DFT results

formula; space group; system; functional; remark; result
rutile TiO2; P42/mnm, no. 136; Cr incorporated on the Ti sublattice, net spin 1 μB at charge +1 and 2 μB at charge 0; HSE06 + one-dimensional multiphonon theory; "depends on the cell's size; the host also self-traps holes; other routes probably dominate; such values missed their lab check badly, and real capture can be far faster"; "direct multiphonon capture cross-section at 300 K (hole capture at charge 0) 1.6e-17 cm²; direct multiphonon capture cross-section at 150 K (hole capture at charge 0) 2.5e-17 cm²; direct multiphonon capture cross-section at 450 K (hole capture at charge 0) 1.2e-17 cm²; direct multiphonon capture coefficient at 300 K (hole capture at charge 0) 1.2e-10 cm³/s; activation energy of the capture cross-section near 300 K (hole capture at charge 0) -0.02 eV"
theta-Al2O3; C2/m; Ga on Al's site next to Si on Al's site, charge 0, spin 1/2, on the Al site with 4 O at a mean 1.77 Å and the Al site with 4 O at a mean 1.77 Å, about C1 symmetry, nucleus: Si with 4 O at 1.66 to 1.72 Å, part of the defect and with the most spin; PBEsol on HSE06 geometries; "this charge is never the stable one; the isotropic part lacks core polarization"; "isotropic ²⁹Si hyperfine coupling a -337 MHz; axial ²⁹Si hyperfine coupling b (A∥ = a + 2b) -19.4 MHz"
hexagonal BN; -; O–Mg defect pair (O_N–Mg_B), at the measured lattice, charge -1, spin 1/2, about Cs symmetry, nucleus: O with 2 B at 1.40 to 1.41 Å and 1 Mg at 2.01 Å, part of the defect, 3.48 Å from the atom with the most spin; r²SCAN on HSE06 geometries; -; "quadrupole coupling eQVzz/h of ¹⁷O -5.79 MHz; net spin on the atom (in its Voronoi cell) 0.036 electrons"
single Co adatom on clean InP(110); -; -; r²SCAN+rVV10; "this method missed its lab check on metal adatoms; the adatom is only metastable, as it can enter the surface; the adatom is metastable, as it's lower once it enters or rearranges the surface; it lies within the top layers, so is no ordinary adatom"; adsorption energy from the free atom (negative if bound) -2.920 eV
clean RuAl(110) surface; -; "O atom (bonded to C; O-C 1.18 Å; one of 2 alike) of intact adsorbed dicobalt hexacarbonyl tert-butylacetylene, coverage 1.00 per nm²"; r²SCAN+rVV10; "partly dissociated, with a bond stretched by over 18%; at best metastable, as a reacted form is lower"; height above the adsorbate-free surface's top heavy atom 2.8 Å
α-cristobalite SiO2(101) with 4.9 single silanols per nm²; -; "reaction O-Ga(NMe2)2* + NH3 → O-Ga(NH2)(NMe2)* + HNMe2 (co-reactant's ligand exchange; following O-H* + Ga(NMe2)3 → O-Ga(NMe2)2* + HNMe2; the grafted Ga is bonded to one O and one OH of the surface), 1.63 nm² cell"; HSE06-D3(BJ)//r²SCAN+rVV10; "r2SCAN+rVV10 missed its lab check on barriers; a barrierless path may exist; a higher saddle may lie on the way; the path ends above the lowest product, and the step's own rise may be far lower; the saddle covers only a later part of the step"; overall barrier (largest rise from any state to a later one, desorption included) 1.37 eV
NbSi2; P6222, no. 180; interstitial Rh; DFT (r2SCAN); -; "Bader charge of Rh -2.44 e; magnetic moment of Rh 0 μB; relaxation volume 20.8 Å³; shortest Rh-Si distance 2.20 Å; shortest Rh-Nb distance 2.74 Å"
amorphous HfO2 with 6.7 OH groups/nm²; -; "surface O atom (bonded to H and Hf, and to Mo of the adsorbate; 0.1 Å below the adsorbate-free surface's top heavy atom; one of 2 alike) beside intact adsorbed Mo(NMe2)4, coverage 0.84 per nm²"; r²SCAN on r²SCAN+rVV10 geometries; "one small patch, and a learned potential made the glass; a lower magnetic state wasn't used; at best metastable, as a reacted form is lower"; "Bader charge of O (ground state) -1.31 e; Bader charge of O (with the core hole, counting its charge) -0.82 e"
an N dangling bond (backed by three Ga) with Se in place of the N near the interface of SiO2 on the polar faces of GaN; -; 1.1 Å into the GaN from interface 2, the N face, (000-1), of GaN against SiO2; hybrid DFT (HSE06); "one site in one model; shallow levels aren't counted; its depth differs with its charge"; "stable charge with the Fermi level at the VBM of GaN 2 e; stable charge with the Fermi level at the CBM of GaN 0.00 e"
amorphous In-Ga-Zn oxide (In:Ga:Zn = 10:1:1); -; O atom (bonded to 4 In at 2.12 to 2.49 Å), defect-free, quenched sample 6; DFT (r2SCAN); "such values missed their lab check; a learned potential made the glass"; "quadrupole coupling C_Q of ¹⁷O -3.31 MHz; field-gradient asymmetry η 0.41"
AlAs:Cd (F-43m, N_Cd = 3.4×10²⁰ cm⁻³, 1.56% of Al sites); -; periodic array of neutral dopants, at the undoped r2SCAN lattice, no spin-orbit coupling; LAK on r²SCAN geometries; "not checked against measurements; its carriers are neither clearly free nor bound"; "shift of the conduction band edge on doping (aligned at the host's cores) 0.025 eV; spectral weight kept by the conduction band edge 99 %; share of the conduction band edge on Cd 0.6 %"
clean Ge(100)-p(2×2) with buckled dimers; -; "band of the antisymmetric deformation of CH3 bonded to Si (mixed with the umbrella of CH3 bonded to N; 6 modes per cell) at the reacting site after the step SiMe3(NMe2) → SiMe3* + NMe2*, 1.3 nm² cell"; rev-vdW-DF2; "not checked against measurements; the product may have lower forms"; infrared intensity (per cell, field normal to the surface) 3.8 km/mol
Y substituting for Ta in amorphous Ta4N; -; mean over sites; DFT (r2SCAN); a learned potential made the glass; "Bader charge of Y 1.30 e; Bader volume of Y 13.9 Å³; magnetic moment of Y 0 μB; distance from Y to its nearest atom 2.29 Å"
gas-phase formation of TaH2(CH3O)3 and AlH2(CH3O) from TaH(CH3O)4 and AlH3 via ligand exchange; -; -; ωB97X-D3(BJ); -; "Ta-H distance (new bond in the first product) 1.79 Å; Ta-H Mayer bond order (new bond in the first product) 0.98; Hirshfeld charge on the Ta in the first product 0.70 e; Al-O distance (new bond in the second product) 1.69 Å; Al-O Mayer bond order (new bond in the second product) 1.17; Hirshfeld charge on the Al in the second product 0.56 e"
amorphous In2O3; -; "O atom (bonded to 3 In; 3.13 Å from the defect) at an O vacancy holding one H (charge -1; as H on metal; the missing O was bonded to 3 In; nearest metals In at 1.7 Å, In at 1.9 Å, In at 2.2 Å, In at 3.3 Å and In at 3.7 Å)"; HSE06 on r²SCAN geometries; "such values missed their lab check; a learned potential made the glass; the structure isn't a minimum in HSE06; it may ionize in a larger cell; metals trap two of the electrons, and in HSE06 such forms are almost never as stable as charge +1"; quadrupole coupling C_Q of ¹⁷O 5.19 MHz
Si; -; Fe–Zn defect pair (Fe_i–Zn_Si), in its lowest form at each charge; hybrid DFT (HSE06); -; "change in formation energy at a hydrostatic volume change of -1.5% (charge -1, Fermi level at the valence band top) 57 meV; change in formation energy at a hydrostatic volume change of +1.5% (charge -1, Fermi level at the valence band top) -58 meV; change in formation energy at -2% biaxial strain in the (001) plane in the most favourable orientation (charge -1, Fermi level at the valence band top) -9 meV; change in formation energy at +2% biaxial strain in the (001) plane in the most favourable orientation (charge -1, Fermi level at the valence band top) -274 meV; change in formation energy at -1% strain under uniaxial stress along [110] in the most favourable orientation (charge -1, Fermi level at the valence band top) -62 meV; change in formation energy at +1% strain under uniaxial stress along [110] in the most favourable orientation (charge -1, Fermi level at the valence band top) -72 meV"
atomic O coadsorbed with Cp on Ir(111) (Cp preadsorbed at 1.2 per nm²); -; 1.61 nm² cell; rev-vdW-DF2; "this method missed its lab check on clean surfaces; the clean surface's cell may differ in width"; change in adsorption energy from the clean surface (positive if weaker) 0.03 eV
reactant complex of the gas-phase abstraction Ni(tmeda)Cl2 + O → Ni(CH3N(CH2)CH2CH2N(CH3)CH3)Cl2 + OH; -; "triplet; tmeda: tetramethylethylenediamine"; PBE0-D3(BJ)//ωB97X-D3(BJ); "not checked against measurements; spin-contaminated"; enthalpy at 298 K relative to the separated reactants -80.1 kJ/mol
Si_C near the nitrided SiO2/4H-SiC(11-20) heterointerface; -; 5.3 Å into the 4H-SiC from interface 2, at a site bonded to 4 Si, Fermi level at the VBM of 4H-SiC, against Si and graphite; DFT (r2SCAN); "one site in one model; not checked against measurements"; "formation energy (charge +2) 4.64 eV; formation energy (charge +1) 4.25 eV; formation energy (charge 0) 4.27 eV"
an extra Br atom in amorphous Ta36Si14N50; -; in one cell, at the highest saddle of the easiest endless path, with nearby atoms Si 2.23, Si 2.27, Ta 2.72, Ta 2.88, Ta 3.35, Ta 3.38, Ta 3.40 Å away, without zero-point energy; PBEsol on rescaled r²SCAN geometries; "not checked against measurements; a most stable site has a host atom moved to another place, and a lower one may have been missed; one hop may have a higher saddle; an unconverged hop may be higher; for H in metallic glasses such barriers are mostly above the measured ones; a learned potential made the glass"; activation energy of diffusion 4.11 eV
bixbyite Y2O3; -; interstitial H, net spin 1 μB at charge 0 and 0 μB at charge -1, in a metastable form at charge 0; DFT (r2SCAN); "one charge is never the lowest (negative U); the host also self-traps holes; from an extrapolated curve; such barriers missed their lab check, and real ones can be far lower"; "classical capture barrier from the configuration-coordinate curves (hole capture at charge -1) 0.01 eV; Marcus capture barrier (hole capture at charge -1) 0.00 eV"
otherwise adsorbate-free Si(001)-(2×1) capped by one monolayer of Ge; -; "reaction Si2H5* → SiH2* + SiH3* (decomposition of an adsorbed fragment; the group's SiH3 moves to a surface Ge atom that is three or more bonds from its site, and its Si atom bonds to a surface Ge atom that is two bonds from its site) at the two atoms of one dimer (Ge-Si2H5 and Ge-H), 2.36 nm² cell"; r²SCAN+rVV10; "not checked against measurements; a state with two lone dangling bonds may have a lower, spin-polarized form; the reference surface relaxed to a lower form"; reaction energy 0.16 eV
Cu segregated to the coincidence interface between Mo(110) and Ti(0001); -; most stable interstitial site, one solute atom per 1.05 nm², matched at 15:14 surface cells, rotated by 0.4°, Ti strained by 1.4% and -0.6%; DFT (r2SCAN); "not checked against measurements; an idealized interface, with no sites tried inside the Ti; the partner has distorted; may depend strongly on the coverage"; segregation energy from a substitutional site in bulk Mo (negative if bound) -1.48 eV
the reaction Si3H8* → SiH3SiH2SiH2* + H* on Si-terminated NiSi2(111) precovered with 8.7 Cl per nm²; -; 1.15 nm² cell; optB88-vdW//rev-vdW-DF2; "the same calculation in rev-vdW-DF2 missed its lab check on clean surfaces' barriers; the surface itself rearranges; the layer rearranges into a higher form than its reference, and a lower one may exist"; "activation barrier from the adsorbed reactant 1.70 eV; reverse activation barrier from the separately adsorbed products 0.90 eV; energy of the transition state relative to the gas-phase reactant 1.18 eV; energy of the transition state less that on the clean surface, both relative to the gas 1.00 eV"